formula	space group	system	functional	result
Pt12Sn3Bi	P4/mmm	119Sn Mössbauer spectrum	r²SCAN	average isomer shift relative to CaSnO₃ or SnO₂ 1.37 mm/s
Tl3BiSc2Se6	C2/m	-	r2SCAN+rVV10 shifted to the HSE06 gap	calculated onset energy in excess of the band gap E_g 1.19 eV; E_onset (direct absorption, α = 10/μm) 2.44 eV; direct-transition absorption coefficient α(589 nm) 1.8 per μm; theoretical maximum power conversion efficiency of a 0.5 μm thick solar cell from direct absorption 7.2 %
AlPtTa₆	Pm-3	-	r²SCAN	Fermi-level DOS including spin-orbit effects 0.91 per eV per atom; cohesive energy with SOC 7.07 eV/atom
Ag₂La₂Si₃	Cmcm	-	r²SCAN	Fermi-level density of states 0.22 per eV per atom
AlCl₄FK₂	P4/mmm	-	r2SCAN+rVV10	in-plane electron effective mass m*_ab 0.45 m_e; electron effective mass along [001] 0.68 m_e
F₇NiRb₃	P4/mbm	-	r2SCAN+U	modulus of rigidity (G) 13.4 GPa; modulus of elasticity in tension 35.2 GPa; lateral contraction ratio ν 0.31; ρ 4.05 g/cc; B 30.8 GPa; universal elastic anisotropy (A_U) 2.8
Co₂MgO₈V₂	C2/m	-	r2SCAN+U	m_e* 8.20 m_e
plutonium monoarsenide (PuAs)	Fm-3m	-	r2SCAN+rVV10	E_f -1.4 eV/atom
Bi₃GeLi₃Mg₅	R3m	-	r2SCAN with spin–orbit coupling	magnitude of the valence-band spin splitting 0.00 meV; SOC-induced conduction-band spin splitting 0.00 meV
AgAu₄Hf	C2/m	-	r²SCAN	elastic constant C46 -5.6 GPa
CrMnB4	P6/mmm	-	r²SCAN	relative change in magnetic moment per unit volumetric strain, (dM/M)/(dV/V) 1.35; B 200 GPa
Al₃Fe₆Mn	P2₁/m	-	r²SCAN	mean Bader effective charge Q_B of Mn -0.05 e; mean Bader effective charge Q_B of Fe -0.53 e; mean Bader effective charge Q_B of Al 1.08 e
B₂OsTa₂	P4/mnc	-	r²SCAN	Ta 5d contribution to N(E_F) in states per eV per Ta atom 0.54; Os 5d contribution to N(E_F) in states per eV per Os atom 0.57; B 2p contribution to N(E_F) in states per eV per B atom 0.089
La3MnPd12	P4/mmm	-	r²SCAN	modulus of rigidity (G) 42.3 GPa; modulus of elasticity in tension 114 GPa; lateral contraction ratio ν 0.35; ρ 10.3 g/cc; B 125 GPa; universal elastic anisotropy (A_U) 0.19
Hf₃Mn₂Ru	Cmmm	-	r²SCAN	net magnetic moment μ 0.3 μB per atom
Au₃RuY₄	P4/mmm	-	r²SCAN	Y 4d PDOS per atom integrated over occupied states 2.1; normalized first moment of the occupied Y 4d projected density of states about E_F -2.46 eV; Ru 4d PDOS per atom integrated over occupied states 7.5; normalized first moment of the occupied Ru 4d projected density of states about E_F -1.76 eV; Au 5d PDOS per atom integrated over occupied states 9.6; normalized first moment of the occupied Au 5d projected density of states about E_F -5.11 eV